Ag4Au9Ga2 (P31m) by r²SCAN => average volume per atom 17 Å3/atom
NbSbO5 (P-1) by r²SCAN => average volume per atom 12 Å3/atom